hydroxylated monoclinic HfO2(-111) surface (2.3 terminal OH/nm², 2.3 bridging OH/nm²), surface Hf atom (bonded to 6 O, and to O of the adsorbate; 1.6 Å below the adsorbate-free surface's top heavy atom) beside the adsorbed product of the step O-H* + Hf(MeCp)2Me(OMe) → O-Hf(MeCp)Me(OMe)* + MeCpH, θ = 0.76 nm⁻² by PBEsol ΔSCF on r2SCAN+rVV10 geometries (remark: its lab check passed, but had no case like this; its calibration, in a metal, may not carry over; the product may have lower forms; less sure for a transition metal in a compound) => binding energy Eb of the hafnium 4f7/2 level with respect to the vacuum level of the surface without adsorbates (calibrated to one measured line) 21.11 eV